Calculated properties

amorphous InGaZnO4 (cooled at 270 K/ps), Zn atom (neighbours O at 2.06, 2.08, 2.26 and 2.31 Å; H at 1.67 Å; nearest metal Zn at 3.14 Å; 1.67 Å from the defect) at an O vacancy holding two H (charge 0; as two H on metals; the missing O was bonded to 2 In and 2 Zn; nearest metals Zn at 1.8 Å, Zn at 2.0 Å, In at 2.2 Å, Ga at 3.4 Å and Ga at 3.5 Å) / LAK on r2SCAN geometries (remark: such values missed their lab check; a learned potential made the glass; includes a lasting rearrangement of the glass) / ⁶⁷Zn quadrupolar coupling constant C_Q -19.3 MHz / electric-field-gradient (EFG) asymmetry η 0.38